Relaxed structures from a DFT study of these cases:
- (cyclopentadienyl)tris(dimethylamido)hafnium adsorbed on a full inhibitor layer of benzenethiol (bound by PhSH → C6H5S* + ½ H2; 1.9 per nm²) on bare Ru(0001)
- the reaction HfCp(NMe2)3 → C11H22HfN3* + H* (by C-H scission; HfCp(NMe2)3 = (cyclopentadienyl)tris(dimethylamido)hafnium) at a full inhibitor layer of benzenethiol (bound by PhSH → C6H5S* + ½ H2; 1.9 per nm²) on bare Ru(0001)
- the reaction [C6H5S]* + HfCp(NMe2)3 → NMe2* + [C6H5S]Hf(C5H5)(NMe2)2* (HfCp(NMe2)3 = (cyclopentadienyl)tris(dimethylamido)hafnium) at a full inhibitor layer of benzenethiol (bound by PhSH → C6H5S* + ½ H2; 1.9 per nm²) on bare Ru(0001)
- the reaction HfCp(NMe2)3 → Hf(C5H5)(NMe2)2* + NMe2* (HfCp(NMe2)3 = (cyclopentadienyl)tris(dimethylamido)hafnium) at a full inhibitor layer of benzenethiol (bound by PhSH → C6H5S* + ½ H2; 1.9 per nm²) on bare Ru(0001)
- (cyclopentadienyl)tris(dimethylamido)hafnium adsorbed on a full inhibitor layer of benzenethiol (bound by PhSH → C6H5S* + ½ H2; 1.9 per nm²), less one molecule per cell, on bare Ru(0001)
- the reaction HfCp(NMe2)3 → C11H22HfN3* + H* (by C-H scission; HfCp(NMe2)3 = (cyclopentadienyl)tris(dimethylamido)hafnium) at a full inhibitor layer of benzenethiol (bound by PhSH → C6H5S* + ½ H2; 1.9 per nm²), less one molecule per cell, on bare Ru(0001)

They can include metastable forms and reference structures, such as a clean host or a free molecule. Learned potentials proposed many of the starting structures, and made any amorphous part.

A slab (C29H38HfN3Ru100S3), relaxed in r2SCAN+rVV10 with the first 50 atoms held:
174
Lattice="13.485 0 0 -6.7425 11.6784 0 0 0 30" pbc="T T F"
Ru 0 1.557 6
Ru 2.697 1.557 6
Ru 5.394 1.557 6
Ru 8.091 1.557 6
Ru 10.788 1.557 6
Ru -1.349 3.893 6
Ru 1.348 3.893 6
Ru 4.045 3.893 6
Ru 6.742 3.893 6
Ru 9.439 3.893 6
Ru -2.697 6.229 6
Ru 0 6.229 6
Ru 2.697 6.229 6
Ru 5.394 6.229 6
Ru 8.091 6.229 6
Ru -4.046 8.564 6
Ru -1.349 8.564 6
Ru 1.348 8.564 6
Ru 4.045 8.564 6
Ru 6.742 8.564 6
Ru -5.394 10.9 6
Ru -2.697 10.9 6
Ru 0 10.9 6
Ru 2.697 10.9 6
Ru 5.394 10.9 6
Ru 1.348 0.779 8.126
Ru 4.045 0.779 8.126
Ru 6.742 0.779 8.126
Ru 9.439 0.779 8.126
Ru 12.136 0.779 8.126
Ru 0 3.114 8.126
Ru 2.697 3.114 8.126
Ru 5.394 3.114 8.126
Ru 8.091 3.114 8.126
Ru 10.788 3.114 8.126
Ru -1.349 5.45 8.126
Ru 1.348 5.45 8.126
Ru 4.045 5.45 8.126
Ru 6.742 5.45 8.126
Ru 9.439 5.45 8.126
Ru -2.697 7.786 8.126
Ru 0 7.786 8.126
Ru 2.697 7.786 8.126
Ru 5.394 7.786 8.126
Ru 8.091 7.786 8.126
Ru -4.046 10.121 8.126
Ru -1.349 10.121 8.126
Ru 1.348 10.121 8.126
Ru 4.045 10.121 8.126
Ru 6.742 10.121 8.126
Ru 8.099 1.547 10.245
Ru -0.018 1.568 10.229
Ru 2.706 1.563 10.22
Ru 5.403 1.57 10.243
Ru 10.779 1.555 10.249
Ru 9.439 3.881 10.221
Ru -2.677 6.238 10.227
Ru 2.696 6.206 10.228
Ru 8.075 6.24 10.238
Ru 1.338 8.57 10.22
Ru 4.064 8.574 10.238
Ru -5.394 10.88 10.237
Ru -0.009 10.9 10.243
Ru -1.353 3.891 10.272
Ru 1.356 3.89 10.272
Ru 4.053 3.881 10.251
Ru 6.745 3.891 10.277
Ru 0.005 6.235 10.274
Ru 5.395 6.235 10.268
Ru -4.048 8.559 10.268
Ru -1.344 8.574 10.252
Ru 6.744 8.565 10.25
Ru -2.696 10.9 10.271
Ru 2.698 10.896 10.276
Ru 5.401 10.898 10.273
Ru 1.336 0.769 12.258
Ru 6.748 0.775 12.282
Ru 9.424 0.768 12.292
Ru -0.007 3.145 12.306
Ru 2.701 3.133 12.348
Ru 5.413 3.101 12.296
Ru 10.804 3.103 12.338
Ru -1.317 5.437 12.304
Ru 1.328 5.429 12.311
Ru 6.737 5.436 12.311
Ru 4.101 5.463 12.346
Ru 9.445 5.468 12.262
Ru 5.405 7.742 12.345
Ru -2.735 7.819 12.349
Ru 2.714 7.773 12.259
Ru 8.13 7.815 12.348
Ru -4.025 10.122 12.31
Ru -1.349 10.135 12.291
Ru 4.04 10.136 12.311
Ru 6.698 10.136 12.348
Ru 12.131 0.731 12.354
Ru 4.086 0.772 12.361
Ru 8.071 3.081 12.376
Ru -0.022 7.775 12.358
Ru 1.338 10.15 12.362
C 1.308 2.127 14.328
C 10.633 4.835 14.33
C 8.162 4.898 14.345
S 4.392 6.812 14.305
C 1.567 7.006 14.328
S -4.034 7.41 14.322
C 2.801 9.149 14.345
S 6.402 11.495 14.321
C -4.264 11.627 14.34
C 1.246 0.692 14.359
C 9.418 5.601 14.361
C 2.821 7.712 14.356
C 3.748 0.626 14.492
C 3.776 2.058 14.469
C 9.344 2.726 14.495
C 2.561 2.831 14.485
C 10.617 3.397 14.474
C 8.119 3.462 14.517
C 0.313 7.706 14.497
C 0.327 9.14 14.493
C 1.561 9.874 14.503
H 0.387 2.674 14.558
H -1.917 5.358 14.562
H 7.261 5.473 14.597
H 1.589 5.933 14.559
H 3.737 9.668 14.592
H -4.314 10.561 14.597
H 9.33 1.69 14.826
H 4.686 2.556 14.793
H -0.575 9.651 14.823
H 4.577 0.083 14.932
H 11.463 2.909 14.941
H 7.237 3.02 14.968
H 2.567 3.791 14.992
H -0.519 7.194 14.969
H 1.587 10.853 14.967
H -0.026 4.403 15.647
H 4.821 4.556 16.118
H -0.817 1.991 16.328
C 0.06 4.578 16.736
H 3.242 6.365 16.847
H 0.855 5.316 16.878
H 3.973 1.156 17.067
H 4.993 3.121 17.148
H -0.887 5.04 17.058
C 4.784 4.19 17.157
H 1.433 0.374 17.289
C -0.748 2.415 17.343
N 0.335 3.363 17.475
H 11.768 2.888 17.561
H 5.604 4.692 17.694
N 3.505 4.471 17.777
C 3.313 5.915 17.848
C 3.393 1.166 17.976
H -0.626 1.577 18.028
C 2.051 0.747 18.093
H 2.405 6.162 18.402
H 4.16 6.4 18.355
Hf 2.053 3.262 18.588
C 3.832 1.607 19.249
C 1.654 0.932 19.438
H 4.81 2.001 19.483
H -0.602 4.479 19.811
H 0.68 0.719 19.853
N 1.463 4.44 20.144
C 2.757 1.46 20.155
C 0.125 4.8 20.558
H 0.027 5.889 20.687
H 3.46 4.607 20.781
C 2.451 4.875 21.109
H 2.767 1.715 21.204
H 2.431 5.968 21.239
H -0.147 4.34 21.521
H 2.289 4.428 22.102

A slab (C29H38HfN3Ru100S3), relaxed in r2SCAN+rVV10 with the first 50 atoms held:
174
Lattice="13.485 0 0 -6.7425 11.6784 0 0 0 30" pbc="T T F"
Ru 0 1.557 6
Ru 2.697 1.557 6
Ru 5.394 1.557 6
Ru 8.091 1.557 6
Ru 10.788 1.557 6
Ru -1.349 3.893 6
Ru 1.348 3.893 6
Ru 4.045 3.893 6
Ru 6.742 3.893 6
Ru 9.439 3.893 6
Ru -2.697 6.229 6
Ru 0 6.229 6
Ru 2.697 6.229 6
Ru 5.394 6.229 6
Ru 8.091 6.229 6
Ru -4.046 8.564 6
Ru -1.349 8.564 6
Ru 1.348 8.564 6
Ru 4.045 8.564 6
Ru 6.742 8.564 6
Ru -5.394 10.9 6
Ru -2.697 10.9 6
Ru 0 10.9 6
Ru 2.697 10.9 6
Ru 5.394 10.9 6
Ru 1.348 0.779 8.126
Ru 4.045 0.779 8.126
Ru 6.742 0.779 8.126
Ru 9.439 0.779 8.126
Ru 12.136 0.779 8.126
Ru 0 3.114 8.126
Ru 2.697 3.114 8.126
Ru 5.394 3.114 8.126
Ru 8.091 3.114 8.126
Ru 10.788 3.114 8.126
Ru -1.349 5.45 8.126
Ru 1.348 5.45 8.126
Ru 4.045 5.45 8.126
Ru 6.742 5.45 8.126
Ru 9.439 5.45 8.126
Ru -2.697 7.786 8.126
Ru 0 7.786 8.126
Ru 2.697 7.786 8.126
Ru 5.394 7.786 8.126
Ru 8.091 7.786 8.126
Ru -4.046 10.121 8.126
Ru -1.349 10.121 8.126
Ru 1.348 10.121 8.126
Ru 4.045 10.121 8.126
Ru 6.742 10.121 8.126
Ru 8.099 1.547 10.245
Ru -0.018 1.568 10.229
Ru 2.707 1.564 10.219
Ru 5.402 1.569 10.243
Ru 10.779 1.556 10.249
Ru 9.439 3.882 10.221
Ru -2.677 6.238 10.228
Ru 2.696 6.207 10.228
Ru 8.075 6.24 10.238
Ru 1.338 8.57 10.22
Ru 4.064 8.574 10.238
Ru 6.745 8.565 10.25
Ru -5.394 10.88 10.237
Ru -0.009 10.9 10.244
Ru -1.353 3.891 10.272
Ru 1.357 3.89 10.273
Ru 4.054 3.882 10.251
Ru 6.745 3.89 10.276
Ru 0.005 6.234 10.273
Ru 5.394 6.235 10.268
Ru -4.048 8.559 10.269
Ru -1.343 8.573 10.25
Ru -2.697 10.9 10.271
Ru 2.698 10.896 10.276
Ru 5.401 10.898 10.273
Ru 1.336 0.77 12.257
Ru 6.748 0.776 12.282
Ru 9.423 0.769 12.293
Ru -0.007 3.144 12.306
Ru 2.702 3.136 12.349
Ru 5.413 3.102 12.297
Ru 10.804 3.103 12.337
Ru -1.318 5.436 12.305
Ru 1.326 5.428 12.308
Ru 6.735 5.436 12.311
Ru 4.101 5.464 12.347
Ru 9.443 5.468 12.263
Ru 5.406 7.743 12.344
Ru -2.734 7.82 12.35
Ru 2.712 7.772 12.26
Ru 8.131 7.816 12.348
Ru -4.024 10.121 12.31
Ru -1.348 10.136 12.291
Ru 4.039 10.134 12.313
Ru 6.698 10.136 12.348
Ru 12.131 0.73 12.354
Ru 4.084 0.77 12.357
Ru 8.071 3.082 12.374
Ru -0.022 7.773 12.355
Ru 1.338 10.151 12.363
C 1.306 2.131 14.328
C 10.64 4.841 14.329
C 8.169 4.902 14.336
S 4.394 6.816 14.306
C 1.571 7.02 14.324
S -4.03 7.415 14.322
C 2.812 9.16 14.347
S 6.408 11.493 14.32
C -4.255 11.636 14.343
C 1.251 0.694 14.358
C 9.425 5.606 14.361
C 2.827 7.722 14.357
C 3.754 0.641 14.489
C 3.774 2.074 14.462
C 9.352 2.73 14.491
C 2.556 2.84 14.485
C 10.623 3.402 14.472
C 8.125 3.465 14.511
C 0.317 7.724 14.492
C 0.336 9.159 14.49
C 1.572 9.887 14.504
H 0.383 2.673 14.559
H -1.91 5.364 14.561
H 7.268 5.476 14.589
H 1.587 5.947 14.555
H 3.748 9.676 14.596
H -4.299 10.57 14.6
H 9.339 1.695 14.824
H 4.683 2.577 14.784
H -0.564 9.672 14.821
H 4.585 0.104 14.931
H 11.47 2.914 14.938
H 7.248 3.026 14.972
H 2.559 3.799 14.994
H -0.512 7.217 14.975
H 1.599 10.869 14.962
H -0.042 4.394 15.642
H 4.816 4.573 16.121
H -0.821 1.976 16.321
C 0.042 4.567 16.732
H 3.216 6.364 16.845
H 0.83 5.311 16.876
H 3.974 1.168 17.052
H 4.993 3.134 17.145
H -0.909 5.022 17.054
C 4.777 4.202 17.158
H 1.438 0.373 17.273
C -0.752 2.398 17.336
N 0.326 3.352 17.468
H 11.761 2.864 17.558
H 5.592 4.707 17.701
N 3.493 4.471 17.773
C 3.288 5.913 17.846
C 3.396 1.17 17.962
H -0.623 1.559 18.02
C 2.056 0.744 18.078
H 2.377 6.151 18.398
H 4.129 6.406 18.357
Hf 2.046 3.253 18.579
C 3.835 1.605 19.237
C 1.66 0.92 19.425
H 4.811 2.003 19.472
H 0.687 0.699 19.84
H -0.615 4.409 19.835
C 2.761 1.448 20.143
N 1.454 4.415 20.146
C 0.112 4.734 20.58
H -0.012 5.817 20.73
H 3.453 4.628 20.764
C 2.44 4.861 21.108
H 2.772 1.698 21.194
H 2.389 5.949 21.26
H -0.139 4.249 21.537
H 2.302 4.389 22.094

A slab (C29H38HfN3Ru100S3), relaxed in r2SCAN+rVV10 with the first 50 atoms held:
174
Lattice="13.485 0 0 -6.7425 11.6784 0 0 0 30" pbc="T T F"
Ru 0 1.557 6
Ru 2.697 1.557 6
Ru 5.394 1.557 6
Ru 8.091 1.557 6
Ru 10.788 1.557 6
Ru -1.349 3.893 6
Ru 1.348 3.893 6
Ru 4.045 3.893 6
Ru 6.742 3.893 6
Ru 9.439 3.893 6
Ru -2.697 6.229 6
Ru 0 6.229 6
Ru 2.697 6.229 6
Ru 5.394 6.229 6
Ru 8.091 6.229 6
Ru -4.046 8.564 6
Ru -1.349 8.564 6
Ru 1.348 8.564 6
Ru 4.045 8.564 6
Ru 6.742 8.564 6
Ru -5.394 10.9 6
Ru -2.697 10.9 6
Ru 0 10.9 6
Ru 2.697 10.9 6
Ru 5.394 10.9 6
Ru 1.348 0.779 8.126
Ru 4.045 0.779 8.126
Ru 6.742 0.779 8.126
Ru 9.439 0.779 8.126
Ru 12.136 0.779 8.126
Ru 0 3.114 8.126
Ru 2.697 3.114 8.126
Ru 5.394 3.114 8.126
Ru 8.091 3.114 8.126
Ru 10.788 3.114 8.126
Ru -1.349 5.45 8.126
Ru 1.348 5.45 8.126
Ru 4.045 5.45 8.126
Ru 6.742 5.45 8.126
Ru 9.439 5.45 8.126
Ru -2.697 7.786 8.126
Ru 0 7.786 8.126
Ru 2.697 7.786 8.126
Ru 5.394 7.786 8.126
Ru 8.091 7.786 8.126
Ru -4.046 10.121 8.126
Ru -1.349 10.121 8.126
Ru 1.348 10.121 8.126
Ru 4.045 10.121 8.126
Ru 6.742 10.121 8.126
Ru -0.011 1.575 10.237
Ru 2.704 1.57 10.246
Ru 5.397 1.559 10.242
Ru 10.78 1.564 10.246
Ru 1.356 3.892 10.238
Ru 6.74 3.893 10.239
Ru 9.434 3.879 10.224
Ru -2.676 6.238 10.228
Ru 2.695 6.213 10.24
Ru 5.401 6.229 10.244
Ru 8.075 6.235 10.223
Ru -4.036 8.569 10.25
Ru 1.349 8.563 10.222
Ru 4.061 8.574 10.231
Ru 6.736 8.581 10.233
Ru 8.098 1.541 10.251
Ru -1.355 3.886 10.257
Ru 4.05 3.895 10.256
Ru 0.006 6.231 10.264
Ru -1.335 8.563 10.252
Ru -5.389 10.902 10.252
Ru -2.686 10.887 10.269
Ru -0.009 10.882 10.262
Ru 2.697 10.89 10.252
Ru 5.402 10.893 10.266
Ru 9.463 5.451 12.242
Ru 12.121 0.744 12.303
Ru 1.401 0.801 12.318
Ru 4.067 0.788 12.29
Ru 6.727 0.782 12.267
Ru 9.447 0.757 12.271
Ru 5.41 3.111 12.269
Ru 10.743 3.105 12.34
Ru 1.331 5.445 12.275
Ru 6.795 5.406 12.347
Ru -1.323 5.48 12.273
Ru 4.107 5.486 12.335
Ru 2.663 7.743 12.311
Ru 5.436 7.734 12.292
Ru 0.008 7.767 12.313
Ru 8.113 7.826 12.299
Ru -4.055 10.131 12.291
Ru 6.773 10.172 12.348
Ru 8.067 3.041 12.362
Ru -0.039 3.168 12.409
Ru 2.762 3.171 12.395
Ru -2.767 7.767 12.377
Ru 1.313 10.125 12.368
Ru 4.07 10.12 12.41
Ru -1.37 10.198 12.453
H -1.415 8.554 13.281
C 9.091 5.63 14.34
S 4.667 6.715 14.321
S -4.2 7.411 14.295
S 6.347 11.529 14.31
C 2.106 1.187 14.421
C 0.692 1.258 14.369
C 10.107 3.335 14.437
C 10.233 4.779 14.37
C 7.725 5.104 14.388
C 2.082 7.877 14.43
C 3.488 8.059 14.358
C 1.232 9.06 14.43
C 2.865 2.433 14.469
C 0.006 2.536 14.478
C 8.741 2.811 14.474
C 0.751 3.744 14.485
C 2.203 3.696 14.469
C 7.607 3.663 14.506
C 4.073 9.388 14.478
C 1.791 10.373 14.466
C 3.23 10.528 14.494
C -1.686 10.818 14.456
H -2.287 5.227 14.614
H 2.578 0.28 14.77
H 6.378 0.938 14.758
H 8.618 1.795 14.837
H 2.746 4.555 14.847
H 1.669 6.943 14.797
H 0.215 8.933 14.777
H 3.872 2.383 14.863
H -0.977 2.519 14.92
H 6.659 3.268 14.863
H 0.277 4.632 14.89
H 6.994 5.712 14.924
H 5.065 9.443 14.909
H 1.193 11.164 14.895
H 3.639 11.456 14.883
C 5.565 0.31 15.12
H 10.817 2.804 15.065
H -3.274 9.423 15.218
H -1.538 7.696 15.25
C -2.684 10.316 15.363
H -0.329 6.54 15.827
C -1.146 7.214 16.144
C 4.84 0.568 16.31
C -2.859 11.208 16.451
H -1.944 6.573 16.552
H 9.154 0.802 16.754
H 4.979 1.401 16.987
H 7.498 1.342 17.1
N -0.692 8.174 17.117
Hf -0.765 10.225 17.178
H 3.065 10.229 17.177
H -3.594 11.123 17.24
C 8.293 0.67 17.43
N 1.107 10.976 17.462
H 1.903 9.052 17.795
C 2.201 10.101 17.846
H 0.677 6.851 18.047
C -0.196 7.476 18.294
H 8.626 1.012 18.423
H -0.965 6.809 18.712
H -2.971 9.098 18.709
H 2.545 10.311 18.87
H 0.1 8.176 19.077
N -1.359 10.392 19.109
C -2.564 9.704 19.525
H -3.349 10.405 19.848
H 0.145 11.629 19.872
C -0.775 11.142 20.196
H -2.365 9.027 20.369
H 5.282 0.238 20.574
H -0.534 10.488 21.049

A slab (C29H38HfN3Ru100S3), relaxed in r2SCAN+rVV10 with the first 50 atoms held:
174
Lattice="13.485 0 0 -6.7425 11.6784 0 0 0 30" pbc="T T F"
Ru 0 1.557 6
Ru 2.697 1.557 6
Ru 5.394 1.557 6
Ru 8.091 1.557 6
Ru 10.788 1.557 6
Ru -1.349 3.893 6
Ru 1.348 3.893 6
Ru 4.045 3.893 6
Ru 6.742 3.893 6
Ru 9.439 3.893 6
Ru -2.697 6.229 6
Ru 0 6.229 6
Ru 2.697 6.229 6
Ru 5.394 6.229 6
Ru 8.091 6.229 6
Ru -4.046 8.564 6
Ru -1.349 8.564 6
Ru 1.348 8.564 6
Ru 4.045 8.564 6
Ru 6.742 8.564 6
Ru -5.394 10.9 6
Ru -2.697 10.9 6
Ru 0 10.9 6
Ru 2.697 10.9 6
Ru 5.394 10.9 6
Ru 1.348 0.779 8.126
Ru 4.045 0.779 8.126
Ru 6.742 0.779 8.126
Ru 9.439 0.779 8.126
Ru 12.136 0.779 8.126
Ru 0 3.114 8.126
Ru 2.697 3.114 8.126
Ru 5.394 3.114 8.126
Ru 8.091 3.114 8.126
Ru 10.788 3.114 8.126
Ru -1.349 5.45 8.126
Ru 1.348 5.45 8.126
Ru 4.045 5.45 8.126
Ru 6.742 5.45 8.126
Ru 9.439 5.45 8.126
Ru -2.697 7.786 8.126
Ru 0 7.786 8.126
Ru 2.697 7.786 8.126
Ru 5.394 7.786 8.126
Ru 8.091 7.786 8.126
Ru -4.046 10.121 8.126
Ru -1.349 10.121 8.126
Ru 1.348 10.121 8.126
Ru 4.045 10.121 8.126
Ru 6.742 10.121 8.126
Ru -0.011 1.572 10.237
Ru 2.703 1.568 10.247
Ru 5.396 1.559 10.244
Ru 10.781 1.566 10.247
Ru 1.356 3.891 10.237
Ru 6.739 3.892 10.237
Ru 9.435 3.88 10.227
Ru -2.676 6.237 10.236
Ru 2.695 6.213 10.236
Ru 5.401 6.228 10.241
Ru 8.077 6.237 10.226
Ru 1.355 8.564 10.213
Ru 4.061 8.573 10.231
Ru 6.737 8.581 10.234
Ru 8.098 1.541 10.251
Ru -1.355 3.882 10.253
Ru 4.051 3.892 10.255
Ru 0.007 6.232 10.27
Ru -4.037 8.566 10.25
Ru -1.339 8.565 10.26
Ru -5.388 10.899 10.255
Ru -2.685 10.886 10.27
Ru -0.008 10.882 10.258
Ru 2.696 10.889 10.253
Ru 5.401 10.891 10.267
Ru 9.454 5.45 12.249
Ru 12.116 0.741 12.305
Ru 1.397 0.797 12.317
Ru 4.067 0.785 12.291
Ru 6.724 0.779 12.267
Ru 9.447 0.757 12.272
Ru 5.41 3.111 12.27
Ru 10.742 3.106 12.342
Ru 1.356 5.426 12.276
Ru 6.796 5.406 12.346
Ru -1.313 5.472 12.284
Ru 4.103 5.485 12.332
Ru 2.665 7.737 12.301
Ru 5.436 7.728 12.292
Ru -0.003 7.799 12.309
Ru 8.111 7.826 12.303
Ru -4.042 10.128 12.298
Ru 8.066 3.04 12.355
Ru -0.041 3.166 12.407
Ru 2.762 3.167 12.392
Ru -2.754 7.79 12.388
Ru 1.304 10.123 12.357
Ru 4.062 10.115 12.409
Ru -1.379 10.163 12.404
Ru 6.769 10.17 12.351
H -1.306 7.044 13.337
C 9.075 5.618 14.347
S 4.654 6.711 14.32
S -4.228 7.403 14.3
S 6.332 11.522 14.313
C 2.09 1.182 14.419
C 0.677 1.253 14.37
C 10.082 3.322 14.443
C 10.211 4.765 14.399
C 7.704 5.095 14.384
C 2.056 7.844 14.415
C 3.461 8.043 14.359
C 1.19 9.016 14.409
C -1.71 10.743 14.423
C 2.851 2.427 14.466
C -0.008 2.532 14.478
C 8.716 2.799 14.468
C 0.738 3.739 14.482
C 2.19 3.69 14.467
C 7.583 3.653 14.497
C 4.033 9.376 14.481
C 1.739 10.334 14.461
C 3.177 10.505 14.495
H 6.368 0.867 14.689
H -2.311 5.203 14.653
H 0.165 8.88 14.735
H 2.563 0.275 14.766
H 8.589 1.781 14.823
H 6.633 3.258 14.849
H 2.733 4.548 14.846
H 1.649 6.901 14.766
H 3.857 2.377 14.861
H -0.993 2.517 14.917
H 0.263 4.629 14.884
H 6.975 5.7 14.925
H 5.025 9.441 14.913
H 1.134 11.119 14.89
H 3.575 11.439 14.88
C 5.544 0.255 15.057
H 10.793 2.778 15.058
H -3.307 9.383 15.231
H -1.589 7.71 15.324
C -2.713 10.278 15.345
H -0.375 6.55 15.887
C 4.824 0.549 16.241
C -1.19 7.223 16.212
C -2.88 11.198 16.411
H -1.985 6.582 16.626
H 9.138 0.799 16.723
H 4.967 1.401 16.893
H 7.478 1.356 17.024
N -0.731 8.185 17.18
Hf -0.793 10.234 17.181
H 3.024 10.221 17.208
H -3.618 11.137 17.2
C 8.265 0.692 17.389
N 1.073 11.001 17.456
H 1.85 9.087 17.881
C 2.158 10.134 17.882
H 0.631 6.872 18.134
H 8.584 1.064 18.375
C -0.246 7.498 18.366
H -2.986 9.118 18.746
H -1.018 6.832 18.78
H 2.504 10.389 18.895
H 0.04 8.205 19.146
N -1.4 10.455 19.101
C -2.601 9.77 19.535
H 6.817 0.073 19.823
H -3.401 10.475 19.811
C -0.844 11.268 20.157
H -2.404 9.14 20.415
H 5.197 0.372 20.484
H -0.608 10.662 21.046

A slab (C29H38HfN3Ru100S3), relaxed in r2SCAN+rVV10 with the first 50 atoms held:
174
Lattice="13.485 0 0 -6.7425 11.6784 0 0 0 30" pbc="T T F"
Ru 0 1.557 6
Ru 2.697 1.557 6
Ru 5.394 1.557 6
Ru 8.091 1.557 6
Ru 10.788 1.557 6
Ru -1.349 3.893 6
Ru 1.348 3.893 6
Ru 4.045 3.893 6
Ru 6.742 3.893 6
Ru 9.439 3.893 6
Ru -2.697 6.229 6
Ru 0 6.229 6
Ru 2.697 6.229 6
Ru 5.394 6.229 6
Ru 8.091 6.229 6
Ru -4.046 8.564 6
Ru -1.349 8.564 6
Ru 1.348 8.564 6
Ru 4.045 8.564 6
Ru 6.742 8.564 6
Ru -5.394 10.9 6
Ru -2.697 10.9 6
Ru 0 10.9 6
Ru 2.697 10.9 6
Ru 5.394 10.9 6
Ru 1.348 0.779 8.126
Ru 4.045 0.779 8.126
Ru 6.742 0.779 8.126
Ru 9.439 0.779 8.126
Ru 12.136 0.779 8.126
Ru 0 3.114 8.126
Ru 2.697 3.114 8.126
Ru 5.394 3.114 8.126
Ru 8.091 3.114 8.126
Ru 10.788 3.114 8.126
Ru -1.349 5.45 8.126
Ru 1.348 5.45 8.126
Ru 4.045 5.45 8.126
Ru 6.742 5.45 8.126
Ru 9.439 5.45 8.126
Ru -2.697 7.786 8.126
Ru 0 7.786 8.126
Ru 2.697 7.786 8.126
Ru 5.394 7.786 8.126
Ru 8.091 7.786 8.126
Ru -4.046 10.121 8.126
Ru -1.349 10.121 8.126
Ru 1.348 10.121 8.126
Ru 4.045 10.121 8.126
Ru 6.742 10.121 8.126
Ru -0.019 1.561 10.238
Ru 2.708 1.566 10.215
Ru 10.812 1.555 10.249
Ru 4.055 3.887 10.248
Ru -2.689 6.232 10.23
Ru 2.688 6.211 10.22
Ru 8.078 6.239 10.233
Ru 1.328 8.57 10.21
Ru 4.06 8.589 10.235
Ru -5.392 10.889 10.232
Ru -0.002 10.905 10.236
Ru 5.401 1.575 10.257
Ru 8.092 1.565 10.254
Ru -1.367 3.885 10.267
Ru 1.352 3.897 10.256
Ru 6.748 3.896 10.262
Ru 9.44 3.892 10.261
Ru 0.005 6.233 10.261
Ru 5.395 6.235 10.26
Ru -4.04 8.562 10.252
Ru -1.346 8.57 10.251
Ru 6.734 8.57 10.263
Ru -2.693 10.902 10.263
Ru 2.71 10.893 10.252
Ru 5.41 10.919 10.276
Ru 1.369 0.784 12.243
Ru 2.685 7.799 12.229
Ru 6.774 0.769 12.271
Ru 9.409 0.757 12.262
Ru 10.804 3.022 12.346
Ru 2.707 3.141 12.332
Ru 5.41 3.118 12.294
Ru -0.012 3.181 12.276
Ru -1.342 5.431 12.273
Ru 1.316 5.425 12.316
Ru 9.487 5.433 12.328
Ru 4.034 5.484 12.305
Ru -2.73 7.783 12.349
Ru 5.348 7.775 12.327
Ru 8.129 7.85 12.301
Ru -4.009 10.126 12.3
Ru -1.332 10.128 12.282
Ru 1.34 10.141 12.344
Ru 4.052 10.131 12.297
Ru 4.119 0.763 12.382
Ru 8.078 3.083 12.431
Ru 6.688 5.463 12.416
Ru -0.048 7.761 12.365
Ru 6.711 10.144 12.351
Ru 12.162 0.804 12.594
N 11.238 1.928 14.192
H 9.493 0.642 14.288
C 1.548 0.651 14.332
C 1.587 2.09 14.348
S 4.196 6.824 14.28
C 1.396 6.958 14.328
C 2.634 7.699 14.339
S -4.048 7.752 14.337
C -3.946 11.588 14.315
C 8.736 6.1 14.354
C 2.585 9.136 14.352
S 6.744 11.409 14.439
C 4.041 0.608 14.52
C 4.055 2.037 14.453
C 2.83 2.803 14.467
C 7.431 3.532 14.535
C 8.838 3.65 14.508
C 6.634 4.742 14.515
C 9.527 4.93 14.453
C 7.287 6.004 14.453
C 0.136 7.632 14.514
C 0.113 9.06 14.475
C 1.33 9.834 14.491
H 0.689 2.624 14.619
H 1.445 5.888 14.571
H 3.512 9.67 14.574
H -3.99 10.534 14.615
H 4.96 2.542 14.775
H -0.982 3.512 14.759
H 10.543 4.997 14.822
H 6.767 6.869 14.83
H -0.81 9.553 14.78
H 4.896 0.077 14.925
C 10.365 0.985 14.891
H 9.392 2.838 14.918
H 2.837 3.779 14.943
H 5.634 4.714 14.932
H -0.711 7.092 14.921
H 7.012 2.635 14.978
H 1.313 10.806 14.972
H 10.917 0.085 15.195
C -1.554 2.702 15.219
H 6.007 8.647 15.192
H 9.927 1.419 15.8
H -0.9 2.076 15.842
H 11.197 3.155 15.901
C 6.061 8.772 16.265
H 3.022 1.145 16.715
H 8.171 8.269 16.715
H 3.997 9.439 16.765
H 1.343 1.563 17.01
C 7.201 8.58 17.074
C 5.004 9.224 17.093
Hf 6.704 11.009 17.056
H -2.896 10.604 17.27
C 2.197 1.001 17.419
N -4.864 11.269 17.582
H 3.71 11.545 17.612
H 10.414 1.585 18.008
C -3.706 10.521 18.009
N 12.333 0.714 18.091
H -3.943 9.466 18.128
C 10.893 0.627 18.255
H 2.467 1.469 18.376
C 6.857 8.941 18.401
C 5.496 9.331 18.414
H -1.012 2.765 18.583
C -0.661 1.785 18.939
H 0.425 1.809 18.979
H -3.318 10.901 18.964
H 10.624 0.394 19.297
H 7.515 8.929 19.258
H 4.941 9.667 19.276
H 12.458 1.665 19.969
